Computed values

zirconium silicide Zr3Si2 (P4/mbm), (3 0 1) slab by r2SCAN meta-GGA -> surface energy 2.16 J/m²
strontium silver selenide SrAg2Se2 (P-3m1), (10-13) slab by r2SCAN meta-GGA -> surface energy 0.41 J/m²
calcium aluminum oxide Ca2Al2O5 (Ima2), (1 1 0) slab by r2SCAN meta-GGA -> surface energy 1.53 J/m²
hafnium nitride Hf4N5 (C2/m), (2 0 1) slab by r2SCAN meta-GGA -> surface energy 1.42 J/m²
scandium nitride Sc4N3 (R-3m), (01-15) slab by r2SCAN meta-GGA -> surface energy 1.58 J/m²
EuIn2 (P63/mmc), (0001) surface by r2SCAN meta-GGA -> surface energy 0.82 J/m²
RuZn8Si7Sb16(0 0 1) (I-4) by r2SCAN meta-GGA (remark: may be polar) -> surface energy 0.64 J/m²
Pd6CuSn2 (P42/mnm), (110) surface by r2SCAN meta-GGA -> surface energy 1.42 J/m²
Zr2AlSi2 (P4/mbm), (210) surface by r2SCAN meta-GGA -> surface energy 1.41 J/m²
palladium selenide Pd3Se4 (Fd-3m), (2 1 0) slab by r2SCAN meta-GGA -> surface energy 0.62 J/m²
6R-CaSi2(10-14) (R-3m) by r2SCAN meta-GGA -> surface energy 0.87 J/m²
titanium zinc carbide Ti2ZnC (P63/mmc), (0001) slab by DFT-LDA -> surface energy 1.86 J/m²
La2Ni9Sb (Cmmm), (111) surface by r2SCAN meta-GGA -> surface energy 1.63 J/m²
ScMgIn intermetallic (P63/mmc), (0001) slab by r2SCAN meta-GGA -> surface energy 1.09 J/m²
CdZn7Se8 (F-43m), (100) surface by r2SCAN meta-GGA -> surface energy 0.54 J/m²
Sc2GaAl intermetallic (Fm-3m), (2 1 1) slab by DFT (PBEsol) -> surface energy 1.45 J/m²
half-Heusler ThNiSn(2 1 0), spin-unpolarized by r2SCAN+rVV10 -> surface energy 1.71 J/m²
ScNi6Zn6 intermetallic (Immm), (0 0 1) slab, spin-unpolarized by r2SCAN meta-GGA -> surface energy 1.67 J/m²
Sn16Sb(BF4)7F28(2 0 -3) (Cm) by r2SCAN+rVV10 -> surface energy 0.19 J/m²
Cu2Au6Ga (P42/mnm), (101) surface by r2SCAN meta-GGA -> surface energy 0.92 J/m²
ThFeAsN(1 0 3) (P4/nmm) by r2SCAN meta-GGA (remark: may be polar) -> surface energy 1.08 J/m²
Fe3GaAl2 intermetallic (Pmmm), (1 1 0) slab by r2SCAN meta-GGA -> surface energy 1.74 J/m²
Ca2In intermetallic (Pnma), (1 0 0) slab by r2SCAN+rVV10 (remark: perhaps lowered by a distortion) -> surface energy 0.80 J/m²
MgIrIn (Pmmm), (001) surface by r2SCAN meta-GGA -> surface energy 1.15 J/m²